Within a learned potential, in random cells that it relaxed and DFT didn't, trigonal As$_{2}$Ba$_{3}$Sr (P$\bar{3}$m1) (pair: Ba Sr) is found to have an ordering energy by a learned potential, in cells that it relaxed and DFT didn't of 1 meV per atom.